Calculated properties

Calculations on Si on Hf's site next to a vacancy of O in HfO2 (space group Pca21) (charge -1, spin 1/2, on the O site with 3 Hf at a mean 2.10 Å, about C1 symmetry, nucleus: Hf with 6 O at 2.00 to 2.29 Å, 3.28 Å from the atom with the most spin) with r2SCAN on HSE06 geometries (remark: the electron may be partly the host's own) yield a Voronoi atomic spin population ρ of 0.074 electrons.
Calculations on interstitial Pt in 4H-SiC (space group P63mc) (4H polytype, charge -1, spin 1/2, about C1 symmetry, nucleus: Si with 4 C at 1.87 to 1.90 Å and 1 Si at 2.54 Å, 2.54 Å from the atom with the most spin) with DD-PBE0 on HSE06 geometries yield a Voronoi atomic spin population ρ of 0.043 electrons.